Q: What does GGA-PBEsol give for BaCaRuAlO₆ (#216) (remark: not the ground state; doubtful: the cell and its end members may not have kept one structure)?
A: The mixing energy relative to Ba₂RuAlO₆ and Ca₂RuAlO₆ in the Fm3̄m structure is 20.75 meV atom⁻¹.